{"formula": "Nb2ZrHf2N5", "sg": "Immm", "xc": "LAK", "density of states within about 0.2 eV of the Fermi level [states/eV per atom]": 0.439}